compound & symmetry & case & method & remark & result \\
\hline
θ-Al₂O₃ & - & interstitial P diffusion, q = +5 & HSE06 & r2SCAN's barrier changed by +0.41 eV from the smaller supercell to the larger, so it may not be converged in the cell's size; In r2SCAN a form with the displaced host atom further from the guest, or the host further rearranged, lies up to 0.6 eV below the lowest compact form & migration barrier height along [0 1 0] 2.86 eV \\
fluorite-type CaF₂ & - & interstitial Ti diffusion, q = +2, unpaired electrons: 2 & r2SCAN & - & ΔEm for 3D migration 3.41 eV \\
monoclinic ZrO₂ & - & interstitial As diffusion, q = -1 & CCSD(T) embedded in RPA+ & this method missed its lab check & migration barrier in the (1 0 0) plane 1.95 eV \\
AlMgNa₂F₇ & Imma & interstitial Na diffusion, ion charge: 1, path: the easiest & HSE06 on a learned potential's paths & - & migration energy barrier 0.16 eV \\
diamond-cubic Si & - & interstitial K diffusion, q = +1 & r2SCAN & - & ΔEm for 3D migration 1.45 eV \\
3C-SiC & - & V_Si-mediated Ge_Si diffusion, q = -1, unpaired electrons: 3 & HSE06 & If the spin changes on the way, to 1 unpaired electrons, the barrier in r2SCAN could be as low as 3.52 eV; If the spin changes on the way, to 1 unpaired electrons, the barrier in HSE06 could be as low as 3.47 eV & ΔEm for 3D migration 3.71 eV; highest transition-state energy among solute hops 3.46 eV \\
half-Heusler PdScSb & - & interstitial Sc diffusion, path: the easiest & r2SCAN on a learned potential's paths & - & migration energy barrier 1.80 eV \\
C & - & Cl migration by the interstitial mechanism, diamond-cubic, charge -1 & CCSD(T) embedded in RPA+ & The program warned of excitonic_instability at the lowest form or on the highest hop, so an electronic state may not be the lowest; At the highest saddle the closed shell isn't the lowest electronic state; If the spin changes on the way, to 2 unpaired electrons, the barrier in r2SCAN could be as low as 2.56 eV; If the spin changes on the way, to 2 unpaired electrons, the barrier in HSE06 could be as low as 2.89 eV; HSE06's own value at that k-point differs by 0.39 eV from that with the cell's usual sampling, so the defect's levels disperse or its state differs; not checked against measurements & ΔEm for three-dimensional migration 2.81 eV \\
zinc-blende GaAs & - & interstitial Na diffusion, q = +1 & HSE06 & - & ΔEm for 3D migration 1.01 eV \\
In2O3 & - & Sc migration by the vacancy mechanism, bixbyite, on In's site, paired with a vacancy of In, charge -3 & RPA+ on HSE06's orbitals & this method missed its lab check & ΔEm for three-dimensional migration 2.26 eV \\
zircon-type HfSiO₄ & - & V_O-mediated N_O diffusion, q = -1 & r2SCAN & At the highest saddle the closed shell isn't the lowest electronic state & migration barrier height along [0 1 0] 4.04 eV; highest transition-state energy among solute hops 4.04 eV; upper-bound migration barrier for 3D percolation 4.21 eV \\
hexagonal La₂O₃ & - & interstitial As diffusion, q = +3 & r2SCAN & The lowest form's or the saddle's largest moves, in the smaller cell and then in HSE06, add up to over 0.8 Å, so HSE06's value is less sure; this method missed its lab check & migration barrier in the (0 0 1) plane 2.27 eV \\
zinc-blende AlAs & - & V_As-mediated N_As diffusion, q = -1 & HSE06 & - & ΔEm for 3D migration 2.27 eV; highest transition-state energy among solute hops 2.08 eV \\
InP & - & La migration by the interstitial mechanism, zinc-blende, charge +3 & RPA+ on HSE06's orbitals & - & ΔEm for three-dimensional migration 0.89 eV \\
rutile GeO₂ & - & interstitial Fe diffusion, q = +3, unpaired electrons: 1 & HSE06 & By the program's test, r2SCAN's top is a crossing of two electronic states, and not a smooth saddle; If the spin changes on the way, to 3 unpaired electrons, the barrier in r2SCAN in the smaller cell could be as low as 1.03 eV; If the spin changes on the way, to 5 unpaired electrons, the barrier in r2SCAN could be as low as 0.42 eV; In HSE06 the form with 5 unpaired electrons is 0.19 eV lower, and its own barrier is 0.32 eV & migration barrier height along [0 0 1] 1.65 eV \\
hexagonal BN & - & interstitial Fe diffusion, q = 0, unpaired electrons: 2 & RPA+ on HSE06's orbitals & this method missed its lab check & migration barrier in the (0 0 1) plane 0.71 eV \\
rutile SnO₂ & - & V_O-mediated Cl_O diffusion, q = +3 & HSE06 & - & ΔEm for 3D migration 1.86 eV; highest transition-state energy among solute hops 1.33 eV \\
Sc2O3 & - & H migration by the interstitial mechanism, bixbyite, charge -1 & RPA+ on r2SCAN's orbitals & this method missed its lab check & ΔEm for three-dimensional migration 1.59 eV \\
β-Si₃N₄ & - & interstitial He diffusion, q = 0 & CCSD(T) embedded in RPA+ & In this method r2SCAN's two structures are level within 0.03 eV, so they probably aren't its own minimum and saddle, and its own barrier may be higher; this method missed its lab check & E_mig for diffusion along [0 0 1] 0.00 eV \\
chalcopyrite CdGeP2 & I-42d & Cd migration by the interstitial mechanism, charge: 2, path: the easiest & HSE06 on a learned potential's paths & - & migration energy barrier 0.25 eV \\
weberite-type TaLa₃O₇ & Cmcm & La diffusion via vacancies, ion charge: 3, path: the easiest & HSE06 on a learned potential's paths & - & migration energy barrier 1.71 eV \\
ZnSe & - & Na migration by the interstitial mechanism, zinc-blende, charge +1 & HSE06 & this method missed its lab check & ΔEm for three-dimensional migration 0.94 eV \\
alpha-Fe₂O₃ & - & O diffusion via vacancies, ion charge: -2, path: the easiest & r2SCAN+U on a learned potential's paths & - & migration energy barrier 1.27 eV \\
wurtzite ZnO & - & interstitial K diffusion, q = +1 & HSE06 & - & migration barrier in the (0 0 1) plane 0.35 eV \\
Ag2CdSiS4 & Pmn21 & Ag migration by the vacancy mechanism, charge: 1, path: the easiest & r2SCAN on a learned potential's paths & - & migration energy barrier 0.49 eV \\
HfO2 & - & Ru migration by the interstitial mechanism, polar orthorhombic, charge +1, unpaired electrons: 1 & RPA+ on r2SCAN's orbitals & this method missed its lab check & E_mig for diffusion along [0 0 1] 2.53 eV \\
B1 BaSe & - & Ba diffusion via vacancies, ion charge: 2, path: the easiest & HSE06 on a learned potential's paths & - & migration energy barrier 1.68 eV \\
SiGe & - & He migration by the interstitial mechanism, ordered zinc-blende, charge 0 & HSE06 & - & ΔEm for three-dimensional migration 0.70 eV \\
orthorhombic YF₃ & - & interstitial H diffusion, q = +1 & RPA+ on r2SCAN's orbitals & this method missed its lab check & migration barrier in the (0 1 0) plane 0.38 eV \\
InAlSb2 & P-4m2 & Al migration by the interstitial mechanism, charge: 3, path: the easiest & r2SCAN+rVV10 on a learned potential's paths & - & migration energy barrier 0.73 eV \\
rutile TiO₂ & - & interstitial N diffusion, q = +3 & RPA+ on HSE06's orbitals & this method missed its lab check & ΔEm for three-dimensional migration 1.00 eV \\
ZrN & Fm-3m & Mo migration by the vacancy mechanism, rock-salt, on Zr's site, paired with a vacancy of Zr & r2SCAN & The lowest form has the vacancy as far from the guest as the definition allows, so they may repel, and be kept together only by the definition & ΔEm for 3D migration 3.93 eV; highest transition-state energy among solute hops 3.93 eV \\